With r2SCAN+rVV10, we obtain for the reaction Mg(C5H5)2(g) → MgC5H5* + C5H5* (dissociative adsorption; MgC5H5 goes to the Ga atom and C5H5 to the N atom) at two top atoms that surface each other across a trough (bare Ga and bare N) on clean GaN (11-20) facet (1.14 nm² cell) (remark: one fragment hasn't reached its own site) a length of the new Mg-Ga bond in the product of 2.99 Å and a length of the new C-N bond in the product of 1.51 Å.